We ran r2SCAN on an N dangling bond (backed by two Ga and one Al) with added F near the interface of Si3N4 on the polar faces of Al0.25Ga0.75N (1.1 Å into the Al0.25Ga0.75N from interface 2, the N face, (000-1), of Al0.25Ga0.75N against Si3N4) (remark: one site in one model; the site was built around H, so may be tight; a lower structure may be missing; a nearby site is lower; a lower state of another sort isn't counted; not checked against measurements) and found that its F binding energy (positive if bound) relative to interstitial F 6.0 Å into Al0.25Ga0.75N, Fermi level at the Al0.25Ga0.75N VBM is 2.51 eV.